Simulation summary

formula	symmetry	functional	remark	result
Nd5Zn4I	P4/mmm	r2SCAN+rVV10	-	weighted surface energy of the Wulff shape 0.51 J/m^2; Wulff area fraction of the main facet family 66 %; equilibrium crystal shape (ECS) flatness 3.81; elongation of the equilibrium morphology 1; formation energy of a 5-nanometer particle -0.316 eV atom⁻¹
Li6Sr2PbO6	R-3, No. 148	PBEsol	-	weighted surface energy of the Wulff shape 0.45 J/m^2; Wulff area fraction of the main facet family 96 %; equilibrium crystal shape (ECS) flatness 1; elongation of the equilibrium morphology 1.27; equilibrium morphology sphericity 0.81; formation energy of a 5-nanometer particle -1.901 eV atom⁻¹
AlTi36N40	P4mm, No. 99	r2SCAN	-	weighted surface energy of the Wulff shape 0.28 J/m^2; Wulff area fraction of the main facet family 87 %; equilibrium crystal shape (ECS) flatness 12.95; elongation of the equilibrium morphology 1; equilibrium morphology sphericity 0.38
GaAlW3O12	P2_13, No. 198	r2SCAN	with most of the surface rearranged	weighted surface energy of the Wulff shape 0.59 J/m^2; Wulff area fraction of the main facet family 71 %; equilibrium crystal shape (ECS) flatness 1; elongation of the equilibrium morphology 1; equilibrium morphology sphericity 0.94; formation energy of a 5-nanometer particle -2.313 eV atom⁻¹